Computed values

monoclinic BaTeI (P21/c) was studied in r²SCAN+rVV10, where its E_f equals -1.78 eV per atom. monoclinic strontium calcium zirconium oxide SrCaZr2O6 (P21/m) was studied in G0W0@r²SCAN, where its minimum direct G0W0 band gap (r2SCAN starting point) equals 6.06 eV and its ΔEg (direct minus fundamental, G0W0 from r²SCAN) equals 0.03 eV. orthorhombic sodium tetrathiophosphate (Pmn21) was studied in r²SCAN, of the electrons alone, at long wavelengths, where its birefringence magnitude equals 0.018 and its refractive index n equals 1.784. Within DFT-PBEsol, MgPtAl2 (Cmcm) is found to have an Allen–Dynes logarithmic average frequency of 18.2 meV and a λ⟨ω²⟩ of 209 meV².